DFT (r2SCAN) run on Mg3Rh2Cu (space group Cmmm) finished: formation enthalpy = -0.40 eV per atom
revTPSS run on HfPbO₄ (space group I4₁/a) (remark: doubtful: it includes the strain energy of another functional's geometry) finished: formation enthalpy = -2.14 eV per atom